DFT results

Task: estimate the r²SCAN on r²SCAN+rVV10 geometries result for an O atom (bonded to C and Si, and to Rh of the surface) of intact adsorbed SiMe3(OMe) on uncovered (111) face of rhodium (at a coverage of 1.01/nm²).
Answer: ground-state Bader charge of O -1.34 e, Bader charge of O with the core hole (hole charge included) -0.81 e and screening electrons gained by the adsorbate with the core hole (Bader count, which overstates charge transfer) 0.35

Q: What does HSE06 (relaxed in HSE06) give for a-In-Ga-Zn-O (In:Ga:Zn = 5:1:3) containing an H_i defect (averaged over samples, EF at the CBM, relative to ½H2) (remark: a learned potential made the glass; the activation energy is too high, to judge by measurements)?
A: The E_f + Em (lowest formation energy, long-range migration barrier), q = +1 is 0.06 eV.

Q: What does HSE06 on r²SCAN geometries give for a Ga atom (bonded to 4 O; 3.11 Å from the defect) at an O vacancy holding two H (charge +2; as one H on metal and a hydroxyl; the missing O was bonded to 3 In and 1 Zn; nearest metals Zn at 1.7 Å, In at 2.2 Å, In at 2.3 Å, In at 2.5 Å and Zn at 3.0 Å) in amorphous InGaZnO4 (remark: such values missed their lab check; a learned potential made the glass)?
A: The ⁷¹Ga NMR quadrupolar coupling parameter C_Q is -19.3 MHz.

Task: estimate the RPBE//rev-vdW-DF2 result for the reaction Ir(acac)3(g) + 3/2 BH3(g) → Ir(s) + 3/2 BH2OC(CH3)(CHC(CH3)(O))(g) + 3/2 Hacac(g) (Hacac: acetylacetone (enol), acac: acetylacetonate) (remark: this method missed its lab check, putting depositions too far uphill).
Answer: ΔE_rxn (electronic) -4.08 eV, reaction free energy ΔG(T = 200 °C, pi = 1 bar for each gas) -4.59 eV, reaction free energy ΔG(T = 300 °C, pi = 1 bar for each gas) -4.71 eV and reaction free energy ΔG(T = 400 °C, pi = 1 bar for each gas) -4.82 eV

Task: estimate the r²SCAN result for GaN (P63mc) (wurtzite structure, under a constant hydrostatic pressure of 4 GPa, in shear on (0001) along [1-100], other stresses relaxed, stress and strain counted from the hydrostatic state) (remark: on a k-mesh that may miss the band edges).
Answer: calculated E_gap (shear strain = 0%) 2.44 eV, calculated E_gap (shear strain = 1.4%) 2.42 eV, calculated E_gap (shear strain = 3.5%) 2.35 eV, calculated E_gap (shear strain = 7%) 2.22 eV, calculated E_gap (shear strain = 10.5%) 2.08 eV and calculated E_gap (shear strain = 14%) 1.93 eV

Task: estimate the ωB97M-V//ωB97X-D3(BJ) result for gaseous GeFI3 (name: fluorotriiodogermane).
Answer: energy of the optimised cation relative to the vertically ionised molecule -0.49 eV and energy of the optimised anion relative to the vertically formed anion -1.03 eV

Task: estimate the ωB97M(2)//PBE0-D3(BJ) result for the gas-phase reaction Ge(nPr)Cl3 → GeCl3 + nPr.
Answer: bond dissociation enthalpy at 298 K 332.2 kJ/mol

Task: estimate the r²SCAN+rVV10 result for (bis(trimethylsilyl)amido)diethylindium adsorbed on α-cristobalite SiO2(101) with 4.9 single silanols per nm² (molecularly adsorbed at 0.61 per nm²).
Answer: slab deformation energy 0.33 eV, adsorbate deformation energy 0.34 eV, interaction term of the adsorption energy, with adsorbate and surface in their deformed geometries -1.84 eV and dispersion component of the adsorption energy from the nonlocal correlation functional -0.73 eV

Task: estimate the LDA result for perovskite SrTiO3 with 1 substitutional Al_Ti and 1 interstitial H in 8 formula units (zero-stress geometry in P1, lowest-energy atomic arrangement found, axes chosen so that apc ≤ bpc ≤ cpc) (remark: the same calculation in PBEsol on the r2SCAN+rVV10 structure missed its lab check).
Answer: ε∞,aa 5.80, ε^∞_bb 5.74 and ε∞ along c 5.91

Task: estimate the r²SCAN ΔSCF on r²SCAN+rVV10 geometries result for an O atom (in CO; bonded to C, and to W of the surface) of the adsorbed product of the step Ru(dmbd)(CO)3 → Ru(dmbd)(CO)2* + CO* (dmbd = 2,3-dimethylbutadiene) on bare W(110) (coverage 0.88 per nm²) (remark: its lab check passed, but had no case like this; the product may have lower forms).
Answer: binding energy Eb of the oxygen 1s level with respect to the Fermi energy after calibration to one experimental line 531.07 eV

Q: What does transition-state theory on PBE0-D3(BJ) on r²SCAN+rVV10 geometries give for one Ar atom in vitreous TiO2 (remark: not checked against measurements; a learned potential made the glass; uncertain by an order of magnitude or more; a real film may be far more permeable; in some cells the gas only turns or shifts at the saddle, or the barrier is only a lower bound for its path, or a lower path may be missing, or what the saddle joins is unconfirmed, or the top is approximate, as no saddle converged)?
A: The log10 of the permeation coefficient in mol/(m·s·Pa) (low-pressure limit, 25 °C, median of 5 cells) is -83.4, the log10 of the permeation coefficient in mol/(m·s·Pa) (low-pressure limit, 200 °C, median of 5 cells) is -57.8 and the log10 of the permeation coefficient in mol/(m·s·Pa) (low-pressure limit, 400 °C, median of 5 cells) is -44.8.

Task: estimate the RPBE at r²SCAN's lattice result for the Li-N pair (LiZn–NO) in B4 ZnO (charge -1, C3v symmetry, local vibrational mode: the highest of 4, 2-fold degenerate) (remark: its lab check passed, but had no case like this).
Answer: harm. freq. 622 cm^-1